When an In atom (neighbours O at 2.03, 2.09, 2.20, 2.24 and 2.34 Å; nearest metal Zn at 2.88 Å; 2.65 Å from the defect) at interstitial H (charge +1; as a hydroxyl; nearest metals Zn at 2.5 Å, Zn at 2.6 Å, In at 2.7 Å, Zn at 2.9 Å and Zn at 3.0 Å) in InGaZnO$_{4}$ (amorphous, quench rate = 3 K/ps) is calculated with HSE06 ΔSCF on r²SCAN geometries (remark: not checked against measurements; a learned potential made the glass; without the cell's charged background, about 0.2 eV higher per unit of positive charge), the In 3d chemical shift in binding energy, referenced to the average of all In sites in the defect-free film is 0.69 eV.